Computed values

At the DD-PBE0 on HSE06 geometries level, Li$_{\mathrm{C}}$ in carbon [Fd$\bar{3}$m] (charge -1, spin 1, about Cs symmetry, nucleus: C with 4 C at 1.53 to 1.55 Å, 2.38 Å from the atom with the most spin, mean of 4 alike) shows an isotropic ¹³C hyperfine coupling a of 13.6 MHz, an axial ¹³C hyperfine coupling b (A∥ = a + 2b) of 2.36 MHz and a net spin on the atom (in its Voronoi cell) of 0.034 electrons.